Calculated properties

Formula  Method  Remark  Energy relative to an adatom on the pristine sheet (at its deepest site) [eV]  Energy relative to an adatom on the pristine sheet (at the transition state for passing through) [eV]
one Re atom on free-standing graphene with a Stone-Wales defect  HSE06+rVV10 on r2SCAN+rVV10 geometries  the same calculation in r2SCAN+rVV10 missed its lab check  -2.29  0.97